formula & space group & theory & volume by AFQMC [Å³ per atom] & correction by AFQMC to the volume [%] & bulk modulus by AFQMC [GPa] \\
\hline
cubic CaSnF$_6$ & Fm-3m, No. 225 & AFQMC on the volume (with the RPA's size correction) & 18.52 & -0.1 & 61.2 \\